| formula | symmetry | system | theory | remark | result |
|---|---|---|---|---|---|
| HfO8Ti2Zr | Cmmm | - | TM | - | computed electronic band gap 2.30 eV |
| As2In6N3P | P31m | - | DFT-PBEsol | - | C33 155.7 GPa; C44 22.59 GPa; Poisson's ratio (Voigt–Reuss–Hill average) 0.352; empirically predicted hardness HV 3.962 GPa; isotropic aggregate VP 4.354 km s⁻¹; polycrystalline shear wave velocity 2.082 km s⁻¹ |
| Mg3BN3 (magnesium boron nitride) | P4/mmm | - | rVV10 | - | computed direct band gap 0.453 eV |
| NSc2Sn | R-3m | - | DFT (r2SCAN) | doubtful | basal-plane Drude plasma energy ħω_p 4.678 eV; free-carrier plasma energy in the c direction 1.982 eV; ρ0λ along c 63.31 10⁻¹⁶ Ω m² |
| AlSbTeZn | R3m | uniaxial strain ∥ [1-100]: +2%, transverse dimensions constant | DFT (r2SCAN) | - | lowest optical-branch frequency at the BZ center (negative for an imaginary mode) 48.95 cm^-1; mean clamped-ion dielectric constant 9.143; orientationally averaged refractive index in the long-wavelength limit 3.024 |
| CGe2Pb2Si | P3m1 | - | DFT-PBEsol | - | average volume per atom 23.5 Å³/atom |
| BMgNaO3 | P-1 | - | DFT (r2SCAN) | - | computed direct band gap 4.806 eV |
| TaCrC | P3m1 | +0.75% biaxial strain in the (11-20) plane | DFT-PBEsol | without LO-TO splitting | highest phonon wavenumber at q = 0 (without LO–TO splitting) 684 cm^-1 |